[G0W0+BSE] KB3S5 in P1, +1.2% uniaxial strain along [010]: Eb^exc of the direct-exciton ground state = 1.013 eV, lowest dipole-allowed exciton energy = 3.749 eV, real part of the complex refractive index at 589 nm with excitonic effects = 2.097
[HSE06+BSE] Li6PO5I in F-43m: Eb^exc of the direct-exciton ground state = 0.723 eV, lowest dipole-allowed exciton energy = 6.230 eV, real part of the complex refractive index at 589 nm with excitonic effects = 1.856
[HSE06+BSE] Ca2MoO5 in C2, at 6 GPa: Eb^exc of the direct-exciton ground state = 1.959 eV, lowest dipole-allowed exciton energy = 3.237 eV, real part of the complex refractive index at 589 nm with excitonic effects = 2.023
[HSE06+BSE] rhombohedral Ca3SeO6 in R-3: Eb^exc of the direct-exciton ground state = 1.651 eV, real part of the complex refractive index at 589 nm with excitonic effects = 1.932